Computed values

At the r²SCAN level, the (102) surface of Ni4Ge3Si (P21/m) (no spin) shows a work function Φ of 4.98 eV.
At the r²SCAN level, the scandium tin sulfide Sc4SnS2 (Cmcm) shows a B_0 of 89 GPa.
At the r2SCAN+U level, the lithium nickel titanium oxide Li5Ni3Ti2O10 (P-1) (remark: the magnetic order is undecided) shows a net magnetization of 0.25 μB per atom.
According to phonons alone in PBEsol, at 300 K, the barium zirconium telluride BaZr4Te8 (R-3m) has an electronic mean free path ℓ at T = 300 K of 3.1 nm.